Calculated properties

low-density a-InGaZnO4 (ρ = 5.53 g/cm³), O atom (of a hydroxyl; neighbours Ga at 1.88 Å (which has 4 O), Zn at 2.09 Å (4 O), Zn at 2.12 Å (5 O); H at 0.976 Å; 0.98 Å from the defect) at interstitial H (charge +1; as a hydroxyl; nearest metals Ga at 2.3 Å, Zn at 2.6 Å, Zn at 2.7 Å, Ga at 2.9 Å and In at 3.1 Å), 1 eV broadening applied, energy calibrant: measured ZnO peak / r2SCAN with a full core hole (remark: not checked against measurements; a learned potential made the glass) / O K-edge XAS cross section at the maximum of the sole peak: 1.84 Mb